Simulation summary

crystal  space group  theory  lowest ω_opt(Γ) (< 0 if imaginary) [cm⁻¹]
Ge2SnTe4  C2/m  DFT (PBEsol)  47.93
BGa2P3  #156  DFT (PBEsol)  74.39
Zr3NbC2N2  R-3m  DFT (PBEsol)  132.4
In3Ga2P4Sb  Cm  DFT (PBEsol)  51.13